Simulation summary

Mn₂ZrTiO₆ [R3, #146], +3.6% (0001) biaxial strain | PBEsol (remark: not the ground state) | mean atomic volume: 11.7 A^3/atom
TiV [Pm-3m] | PBE (remark: doubtful) | E_f: 0.12 eV per atom
Rb₃K₃Ag₂O₂ [P4mm, #99] | PBE0 (remark: doubtful: it includes the strain energy of another functional's geometry) | total energy with respect to the P4̄m2-ordered phase: -0.607 meV/atom
Sb₄PO₄Cl [C2/m, #12] | SevenNet-l3i5 (machine-learned potential) | bulk modulus B0: 42 GPa